Calculated properties

With DFT-r2SCAN, we obtain for substitutional hafnium on an nickel site in a-Ni50Zr50 (arithmetic mean over sites) (remark: a learned potential made the glass) a Q_B(Hf) of 0.12 e, a volume of the Bader basin of Hf of 20.6 Å³, a local moment on the Hf atom of 0 Bohr magnetons and a shortest Hf–X distance (X = any atom) of 2.62 angstrom.